First-principles data

At the GGA-PBEsol level, InZn3O4 [I-42m] shows a V/N of 13.0 A^3/atom.
According to rVV10, WSnS2Se2 [P-6m2] has a mean density of states in a window of roughly ±0.2 eV centred on E_F of 0.338 states/eV per atom, a G_VRH of 11.98 GPa, an isotropic Young's modulus in the Voigt–Reuss–Hill (VRH) scheme of 32.88 GPa, an elastic stiffness c11 of 105.1 GPa, an elastic stiffness c12 of 48.86 GPa and an elastic stiffness c13 of 17.23 GPa.
At the HSE level, C5Si3 [Amm2] shows a formation energy from the elements of 0.80 eV atom⁻¹.
According to r²SCAN, ZnBe3S3Te [R3m] has a V/N of 17.6 A^3/atom.
At the HSE level, Ge2Si3C3 [P3m1] (remark: without LO-TO splitting) shows a maximum zone-center phonon frequency (no LO-TO splitting) of 829 cm-1.
At the HSE level, CuSrTeF [P4/nmm] shows a calculated E_g of 2.57 eV.
At the DFT-LDA level, Ge2As2O [Cmc21] shows a m_h* (harmonic average over directions) of 0.368 m₀, a G_VRH of 23.15 GPa, an isotropic Young's modulus in the Voigt–Reuss–Hill (VRH) scheme of 56.36 GPa, a ν_VRH of 0.217 and a speed of sound (longitudinal, polycrystalline) of 3.515 km/s.
According to PET-OMat-S (machine-learned potential), In4GeS3 [I4/mmm] has a formation energy from the elements of -0.30 eV atom⁻¹.
According to OFR2, ZrTi4C4 [I4/m] has a mean density of states in a window of roughly ±0.2 eV centred on E_F of 0.291 states/eV per atom.
According to PBEsol+U, FeLa2KO6 [R-3] has a calculated E_g of 1.24 eV.
At the GGA-PBEsol level, AlB4N5 [Imm2] (remark: doubtful) shows a CBM effective mass of 0.40 m₀.
According to r²SCAN, Zn3CaTe4 [Pm] (remark: doubtful) has a m_h* (harmonic average over directions) of 0.403 m₀.
According to GGA-PBEsol, Zn3Cd4S6Se [R3m] (P = 4 GPa) has a lowest Γ-point phonon frequency excluding acoustic modes (imaginary reported as negative) of 21.19 cm-1.
According to GGA-PBEsol, HfSrSi2O7 [Cmcm] has a G_VRH of 39.52 GPa, an isotropic Young's modulus in the Voigt–Reuss–Hill (VRH) scheme of 104.1 GPa, a ν_VRH of 0.317, a speed of sound (longitudinal, polycrystalline) of 5.386 km/s and a polycrystalline shear wave velocity of 2.788 km/s.
According to r2SCAN-L, Ge5Si [P3m1] (+0.8% uniaxial deformation along [0001]) has a calculated smallest valence-to-conduction band gap at the same k-point of 0.415 eV.
According to vdW-DF3-opt2, V3SnN [Pm-3m] has a lowest Γ-point phonon frequency excluding acoustic modes (imaginary reported as negative) of 171.0 cm-1.